CoAgRb<sub>2</sub>Cl<sub>6</sub> (space group P-3m1), (10-10) surface plane, 17.8 Å film by TM -> E<sub>vac</sub> − E<sub>VBM</sub> 5.0 eV
Cu<sub>2</sub>NiMg<sub>4</sub> (space group R-3m), gold atom occupying a nickel lattice site, 1 in 4 by DFT-PBEsol -> density of states within about 0.4 eV of the Fermi energy 0.365 states/eV per atom
VPbO<sub>3</sub>Cl (space group Pnma), (0 0 1) surface plane, 10.7 Å film by DFT-HSE06 -> E<sub>vac</sub> − E<sub>VBM</sub> 8.0 eV
ordered Sc<sub>0.4</sub>In<sub>0.4</sub>Ga<sub>0.2</sub>N (space group C2/m), (1 1 0) surface plane, 12.1 Å film by DFT-r2SCAN -> mean NN distance 2.103 angstrom, slab thickness d between the centres of the outermost atoms 11.38 angstrom, separation of the closest pair of atoms 1.942 angstrom
ordered Cd<sub>0.8</sub>Hg<sub>0.2</sub>Se<sub>0.2</sub>Te<sub>0.8</sub> (space group Cm), (0 1 0) surface plane, 9.1 Å film by DFT (LDA) -> electron affinity χ 4.4 eV
delafossite PdCoO2 (space group R-3m), B substituting for Co, 1 in 7 by PBEsol+U -> density of states within about 0.4 eV of the Fermi energy 0.219 states/eV per atom
Si<sub>8</sub>Ge<sub>5</sub>CSn<sub>2</sub> (space group Pm) by PET-OMat-S (machine-learned potential) -> E<sub>f</sub> 0.2 eV/atom
ZnAu<sub>2</sub>Y<sub>3</sub> (space group P4/mmm), (1 1 0) surface plane, 7.5 Å film by r2SCAN+SOC (remark: doubtful) -> density of states within about 0.2 eV of the Fermi energy 0.898 states/eV per atom
Pb<sub>3</sub>MgS<sub>4</sub> (space group R-3m) by DFT (LDA) (remark: doubtful: the gap is so narrow that the bands may be inverted) -> effective mass of electrons 0.25 m_0
ordered Cs<sub>0.4</sub>Li<sub>0.6</sub>At (space group C2/m), (0 1 0) surface plane, 9.6 Å film by HSEsol -> E<sub>vac</sub> − E<sub>VBM</sub> 6.1 eV
ordered Mg<sub>0.25</sub>Cd<sub>0.5</sub>Hg<sub>0.25</sub>Te (space group I-4), iodine atom occupying a tellurium lattice site, 1 in 16 by DFT-PBEsol -> computed largest E<sub>g</sub> near the Fermi energy 0.667 eV, computed energy of the lowest unoccupied state relative to the highest occupied state 0.000 eV
PdRh<sub>2</sub> (space group I4/mmm), copper atom occupying a rhodium lattice site, 1 in 18 by DFT-HSE06 -> substitution energy E<sub>sub</sub> -0.2 eV